Compound & Symmetry & Case & Functional & Remark & Result \\
\hline
HfLa2SrO6 & R3 & P_O (next to 1 Hf, 2 La and 1 Sr), 1 in 18 & HSE06 & - & mean dopant-site bond length (CN = 4) 3.034 Å; atomic volume change ΔΩ/Ω0 7.429 % \\
NbO & Pm-3m & As substituting for Nb, 1 in 12 & r2SCAN & - & mean dopant-site bond length (CN = 4) 2.487 Å; atomic volume change ΔΩ/Ω0 2.751 % \\
Cu2RbBr3 & Cmcm & I_Br (4-fold site), 1 in 12 & HSE06 & doubtful: two programs disagree under PBEsol & mean dopant-site bond length (CN = 4) 2.680 Å \\
CuBC4N4 & P-43m & Br substituting for Cu, 1 in 4 & r2SCAN & - & mean dopant-site bond length (CN = 4) 2.541 Å; atomic volume change ΔΩ/Ω0 5.586 % \\
ZnTe & P6422 & Sn substituting for Zn, 1 in 12 & HSE06 & doubtful: the cells may differ in a second way, such as a distortion that only some of them made, so their differences needn't come from the stated change & mean dopant-site bond length (CN = 4) 3.034 Å \\
Sr2PdAg3Zn4 & P-4m2 & Hg substituting for Zn (site 1 of 3), 12.5% Hg & r2SCAN & doubtful: a reported test of magnetic order or of stability may not show what is said of it & mean dopant-site bond length (CN = 4) 2.801 Å \\
Hg2Cd2S3Te & Pm & Ga_Hg (next to 3 S and 1 Te), 1 in 8 & r2SCAN & doubtful: two programs disagree under PBEsol & mean dopant-site bond length (CN = 4) 2.413 Å \\
HgMgSi2As4 & I-4 & Sb_Si (site 2 of 2), 1 in 16 & r2SCAN & doubtful: the k-mesh, or the interpolation on it, may be too coarse & mean dopant-site bond length (CN = 4) 2.636 Å \\
Al2CuO4 spinel & - & P_O, 1 in 16 & PBEsol & - & mean dopant-site bond length (CN = 4) 2.278 Å; atomic volume change ΔΩ/Ω0 3.897 % \\
m-NbLaO4 & - & Fe_Nb, 1 in 4 & PBEsol & - & mean dopant-site bond length (CN = 4) 1.731 Å \\
24R-SiC & R3m & Cl_C (site 3 of 8), 12.5% Cl & r2SCAN & doubtful: the result may have an error that comes from the set-up or the analysis & mean dopant-site bond length (CN = 4) 2.820 Å \\
chalcopyrite ZnSnP2 & I-42d & Na substituting for Sn, 1 in 8 & r2SCAN & - & mean dopant-site bond length (CN = 4) 3.309 Å; atomic volume change ΔΩ/Ω0 2.347 % \\